First-principles data

Formula	Space group	Theory	Rms displacement at 298 K (Se, a) [Å]	Rms displacement at 298 K (Se, b) [Å]	Rms displacement at 298 K (Se, c) [Å]	Rms displacement at 298 K (O, a) [Å]	Rms displacement at 298 K (O, b) [Å]	Rms displacement at 298 K (O, c) [Å]
NaHSeO₄ (sodium biselenate)	P2₁/c	DFT (r2SCAN)	0.110	0.110	0.114	0.142	0.137	0.144